We ran r²SCAN+rVV10 on non-polar orthorhombic (Pbcn) Hf0.5Zr0.5O2 with Se on 1.56% of the anion sites (stress-free, Hf₁₆Zr₁₆O₆₃Se SQS supercell, one configuration) and found that its effective coordination number of Se is 3.9 and its mean bond length of Se is 2.581 Å.